First-principles data

* zirconium silicate in #15: DFT (PBEsol) (remark: doubtful: it relaxed to a cell whose proportions differ from the given one's by over 8%) directionally averaged hole effective mass (harmonic mean) 1.478 m0
* NiCo2Ge2 in Pmma, As substituting for Ge (9-fold site), 1 in 12: r²SCAN+SOC density of states within about 0.4 eV of the Fermi energy 0.650 states/eV per atom
* HfV2O6 in #12: PBEsol+DMFT largest persistent d-electron local moment in the paramagnet 0.991 μB, largest instantaneous d-shell magnetic moment 1.578 μB
* Sc2InGaN4 in Pmmm, neutral In vacancy, 32-atom cell, from the pure elements: DFT (PBEsol) E_form 3.58 eV
* TiRuPtAl in #99, (110) surface, 4.4 Å thick layer: HSE06 hybrid DFT density of states within about 0.2 eV of the Fermi energy 0.485 states/eV per atom
* Mg3CdS2Se2 in #35, neutral V_{Se}, 32-atom cell, chemical potentials of the pure elements: DFT-LDA (remark: doubtful: it includes the strain energy of another functional's geometry) E_form 3.64 eV
* ScSe2 in #2, 2D sheet, 3L: r2SCAN meta-GGA (remark: doubtful) CBM effective mass 0.86 m0
* Zr3Mo3N4 in R32, neutral H interstitial, 40-atom cell, from the pure elements: r2SCAN meta-GGA E_form 0.07 eV
* PtAu4Ag in #36, neutral Ag_{Pt}, supercell size: 36 atoms: HSE06 hybrid DFT density of states within about 0.4 eV of the Fermi energy 0.260 states/eV per atom
* CaCuO2 in Cmcm, (001) surface, 7.7 Å film: DFT (PBEsol) surface formation energy 0.95 J/m²
* Ba2OsHO6 in #8: WC (remark: not the ground state) largest local magnetic moment (spin contribution) 0.539 μB
* MgCd4S5 in #160, (11-20) surface, 6.2 Å thick layer: HSE06 hybrid DFT calculated minimum direct band gap 2.966 eV